Calculated properties

| Formula | System | Method | Remark | Result |
|---|---|---|---|---|
| α-cristobalite SiO$_2$(101) with a single-silanol density of 4.9 nm⁻² | band of the skeletal bend at CH bonded to two C (the lower in wavenumber of 2 such; one mode per cell) at the reacting site after the step O-H* + SiPh(OMe)3 → O-SiPh(OMe)2* + MeOH, cell covering 1.6 square nanometres | r2SCAN+rVV10 | not checked against measurements; the product may have lower forms | integrated IR absorption intensity per cell, polarised along the surface normal 0.8 km/mol |
| H/Si(111) at 1 ML coverage (one H atop each surface Si) | band of the symmetric Mo-O stretch of O bonded to Mo (one mode per cell) at the reacting site after the step Si-H* + MoO2Cl2 → Si-MoO2Cl* + HCl, cell covering 1.2 square nanometres | DFT (PBEsol) | not checked against measurements; the product may have lower forms; rough, from few k-points | I$_{IR}$ per cell (in-plane, x + y) 80 km/mol |